At the HSE06 hybrid DFT level, Mo$_{2}$AlC MAX phase (space group P6$_{3}$/mmc) shows a softest optical mode frequency at q = 0 (negative if unstable) of 81.03 cm-1.
At the SevenNet-0 (machine-learned potential) level, InCu2Sn4 (space group R-3m) shows a softest optical mode frequency at q = 0 (negative if unstable) of 33.16 cm-1.